Calculated properties

* diamond cubic Si, Os_i, in its lowest form at each charge: HSE06 (remark: a charge isn't stable at this strain) thermodynamic transition level +2/+1 above the valence band edge for -2% biaxial strain on (001), in the most stable defect orientation -0.160 eV, thermodynamic transition level +2/+1 above the valence band edge for +2% biaxial strain on (001), in the most stable defect orientation -0.195 eV, ε(+2/+1) − E_VBM for the lowest-energy orientation under [110] uniaxial stress at -1% strain -0.075 eV, ε(+2/+1) − E_VBM for the lowest-energy orientation under [110] uniaxial stress at +1% strain -0.031 eV